Calculated properties

Task: estimate the r2SCAN ΔSCF result for a Zn atom (neighbours O at 1.88, 1.90 and 1.91 Å; nearest metal Zn at 2.79 Å; 2.65 Å from the defect) at an O vacancy (charge +2; the missing O was bonded to 1 In, 1 Ga and 1 Zn; nearest metals In at 2.2 Å, Zn at 2.7 Å, Ga at 2.8 Å, Zn at 3.0 Å and Zn at 3.2 Å) in amorphous InGaZnO4 of low density (5.24 g/cm³) (remark: not checked against measurements; a learned potential made the glass; without the cell's charged background, about 0.2 eV higher per unit of positive charge).
Answer: ΔBE(Zn 2p) relative to the Zn mean in the defect-free film 0.24 eV